First-principles data

tetragonal Pb2SeTe(110) surface (space group I41/amd), slab thickness = 8.9 Å / DFT (r2SCAN) / surface energy: 0.25 J/m²